First-principles data

According to r²SCAN, La3Rh2Pd2Sn4 [Immm] has a 5d-projected electron count per La site in the occupied bands of 2.0, a barycentre of the filled part of the La 5d band referenced to the Fermi energy of -2.22 eV, a 4f-projected electron count per La site in the occupied bands of 0.2, a barycentre of the filled part of the La 4f band referenced to the Fermi energy of -1.62 eV, a 4d-projected electron count per Rh site in the occupied bands of 8.4 and a barycentre of the filled part of the Rh 4d band referenced to the Fermi energy of -2.54 eV.

At the r²SCAN level, Nb4NiInC2 [P-6m2] shows a mean atomic volume of 14.6 Å³/atom.